First-principles data

HISS gives interstitial Co in monoclinic HfO$_{2}$ (P2$_{1}$/c) (net spin moment: 2 μB for charge +1, 1 μB for charge 0, metastable defect configuration for charge +1) (remark: this method missed its lab check) a charge-state transition level (+/0) referenced to the VBM of 5.29 eV and a charge-state transition level (+/0) under the CBM of 1.28 eV. r2SCAN+rVV10 predicts that the reaction Hf(NMe2)4 → Hf(NMe2)3* + NMe2* (Hf(NMe2)4 = tetrakis(dimethylamido)hafnium) at a full inhibitor layer of ethanol (bound by EtOH + OH* → C2H5O* + H2O; 5.6 per nm²), less one molecule per cell, on model native oxide of Cu: Cu$_{2}$O(100), bridging OH coverage 5.6 per nm² (in-plane cell area 1.43 nm²) (remark: not checked against measurements; an unconfirmed saddle) has a transition-state level, with the zero of energy at the separated reactants of 1.23 eV and an energy barrier with respect to the adsorbed state of 1.91 eV. DFT (r2SCAN) gives an O atom (bonded to 2 In, 1 Ga and 1 Zn at 1.87 to 2.37 Å) in a-In–Ga–Zn–O with cation ratio In:Ga:Zn = 3:1:1 (pristine, quenched model 3) (remark: such values missed their lab check; a learned potential made the glass) an oxygen-17 quadrupolar coupling C_Q of 3.93 MHz and a η$_{Q}$ of 0.23. DD-PBE0 predicts that Cl interstitial in amorphous In-Zn-O (In:Zn = 1:3) (mean across sites, E$_{F}$ at CBM, reservoir ½Cl$_{2}$) (remark: a learned potential made the glass; not checked against measurements) has a defect formation energy, q = -1 of -0.52 eV. PBEsol + Landauer transport predicts that oxygen as an impurity at the asymmetrical 52.2° (3 $\bar{4}$ 0)//(2 $\bar{1}$1 10) boundary (Σ = 75) in NiAl with the CsCl structure (minimum-energy arrangement found, solute density 3.25 atoms nm⁻²) (remark: the same calculation in r2SCAN missed its lab check on pure metals' clean boundaries; includes any change in the boundary's own structure; a lower structure may exist; may depend on the cell's size; may not be converged) has a solute-induced increase in specific grain boundary resistance of 0.277 fΩ m². transition-state theory on ωB97M-V//PBE0-D3(BJ) predicts that the gas-phase reaction TaO(OiPr)3 → TaO(OH)(OiPr)2 + propene (remark: not checked against measurements) has a log10 k$_{uni}$ (s⁻¹) in the high-pressure limit at 200 °C of -12.2, a log10 k$_{uni}$ (s⁻¹) in the high-pressure limit at 300 °C of -7.5 and a log10 k$_{uni}$ (s⁻¹) in the high-pressure limit at 400 °C of -4.1. transition-state theory on rev-vdW-DF2//r2SCAN+rVV10 gives the etch step NF3(g) → F (on 2 Cu) + NF2 (on 2 Cu) (NF3 breaking its N-F bond) on clean Cu(110) (1.08 nm² slab cell) (remark: not checked against measurements) a log10 r (r in s⁻¹ per free site) from the gas phase at 1 Torr, 25 °C of 3.7, a log10 r (r in s⁻¹ per free site) from the gas phase at 1 Torr, 250 °C of 3.2 and a log10 r (r in s⁻¹ per free site) from the gas phase at 1 Torr, 600 °C of 3.1. PBE0-D3(BJ)/SMD//B3LYP-D4 gives hydrolysis of the Ge–Si bond in the SiGe cluster model GeH(OH)$_{2}$-SiH$_{3}$ by H2O in aqueous solution (neat H₂O, direct path not via an adduct, 3 added explicit H₂O) (remark: this method missed its lab check; in ωB97M-V/SMD it lies below a neighboring minimum, so is no barrier from that side) a TS2 free energy vs. free reactants (2 H transfers, 25 °C) of 143.1 kJ/mol.